Calculated properties

crystal; case; theory; remark; binding energy (positive if bound) relative to a free H atom and a free F atom (charge +2 before and after) [eV]; binding energy (positive if bound) relative to a free H atom and a free F atom (Fermi level at the VBM of amorphous Al2O3) [eV]; binding energy (positive if bound) relative to a free H atom and a free F atom (Fermi level at mid-gap of amorphous Al2O3) [eV]
O vacancy with added H and F near the a-Al₂O₃/a-SiO₂ interface; 1.2 Å into the amorphous Al2O3 from interface 1; r2SCAN; "one site in one model; a nearby site is lower; a lower state of another sort isn't counted; includes a wider rearrangement of the stack; a lower structure may be missing; not checked against measurements"; 8.37; 8.37; 9.28